Computed values

| Formula | Case | Functional | Remark | Result |
|---|---|---|---|---|
| aminated (001)-oriented monoclinic HfO2 with surface densities of 3.8 nm⁻² for bridging NH2 and 3.8 nm⁻² for bridging OH | surface N atom (bonded to 2 H, and to W of the adsorbate; 3.4 Å above the adsorbate-free surface's top heavy atom) beside reacted WF6 (split into F5H2NW (with NH2 from the slab, on Hf and O) and F (on Hf)), adsorption density 0.95 nm⁻² | HSE06 ΔSCF on r2SCAN+rVV10 geometries | its lab check passed, but had no case like this; the surface is metastable, as it has a lower form; other products may be lower; less sure, as electrons probably drifted into a level that the hole pulls down | binding energy Eb of the nitrogen 1s level with respect to the vacuum level of the surface without adsorbates (calibrated to one measured line) 403.18 eV |
| bare AlN(10-10) surface | surface N atom (bonded to 3 Al, and to Hf of the adsorbate; level with the adsorbate-free surface's top heavy atom) beside reacted Hf(NEtMe)4 (split into C9H24HfN3 (on Al and N) and C3H8N (on Al)), adsorption density 0.59 nm⁻² | r2SCAN ΔSCF on r2SCAN+rVV10 geometries | its lab check passed, but had no case like this; other products may be lower | binding energy Eb of the nitrogen 1s level with respect to the vacuum level of the surface without adsorbates (calibrated to one measured line) 400.94 eV; N 1s CLS relative to the substrate component -0.17 eV; N 1s CLS in the initial-state approximation, relative to the substrate peak -0.03 eV; final-state component of the N 1s CLS (referenced to the substrate line) -0.14 eV |
| β-Si3N4(0001) (6.0 NH2/nm², 6.0 NH/nm²) | surface N atom (bonded to H and Si, and to Si of the adsorbate; donating an H bond to N; level with the adsorbate-free surface's top heavy atom) beside the adsorbed product of the step N-SiH(NMe2)2* + N2H4 → N-SiH(NMe2)(NHNH2)* + HNMe2 (earlier: SiH(NMe2)3 binds at N-H and loses NMe2 as HNMe2), adsorption density 0.67 nm⁻² | HSE06 ΔSCF on r2SCAN+rVV10 geometries | its lab check passed, but had no case like this; the product may have lower forms | binding energy Eb of the nitrogen 1s level with respect to the vacuum level of the surface without adsorbates (calibrated to one measured line) 401.36 eV; N 1s CLS relative to the substrate component 0.92 eV |
| bare cubic TaN(100), distorted | N atom (bonded to 2 C and Hf, and to Ta of the surface; N-C 1.47 Å, N-Hf 2.29 Å, N-surface Ta 2.30 Å; one of 2 alike) of intact adsorbed Hf(NMe2)4, coverage 0.65 per nm² | PBEsol ΔSCF on r2SCAN+rVV10 geometries | its lab check passed, but had no case like this; the thin slab distorts; the surface is metastable, as it has a lower form; the slab is probably too thin, so it may be 0.4 eV off; the hole is probably overscreened in this small cell | BE(N 1s) relative to the Fermi edge with single-line experimental calibration 399.27 eV; N 1s CLS relative to the substrate component 0.63 eV |